First-principles data

Formula, Symmetry, Case, Functional, ΔEf [eV atom⁻¹]
monoclinic tin telluride Sn5Te4, No. 8, -, r²SCAN+rVV10, -0.2
monoclinic hafnium nickel arsenide HfNi4As4, No. 11, -, r²SCAN+rVV10, -0.5
KBiTc2O6, R3, -, r2SCAN, -1.6
HfZn3, I4/mmm, -, r2SCAN, -0.2
monoclinic platinum gold zirconium oxide Pt2Au2ZrO5, No. 6, -, r2SCAN, -1.3
Mn9Cu3Ga4, P4/mmm, -, r2SCAN, -0.1
triclinic copper hafnium oxide CuHf2O5, No. 2, -, r2SCAN, -3.0
BeP, P42/mnm, -, r²SCAN+rVV10, -0.3
Co4Pd6Pt4Be, I4/mmm, -, r2SCAN, -0.1
orthorhombic copper titanium sulfide Cu2TiS3, No. 59, nonmagnetic calculation, r²SCAN+rVV10, -0.9
tetragonal strontium molybdenum arsenide SrMoAs2, No. 122, -, r²SCAN+rVV10, -0.4
triclinic zinc ruthenium oxide Zn2Ru2O5, No. 1, -, r2SCAN, -1.2